DFT-LDA run on ordered W0.5Mo0.5O3 (space group Pm), free-standing 2D crystal, thickness of 2 layers (remark: doubtful) finished: EA = 7.32 eV
LAK run on GeSi5 (space group Imm2), (100) surface plane, slab thickness 3.9 Å, H-passivated (remark: doubtful: it includes the strain energy of another functional's geometry) finished: surface energy referenced to the bulk and molecular H2 = 0.060 J/m^2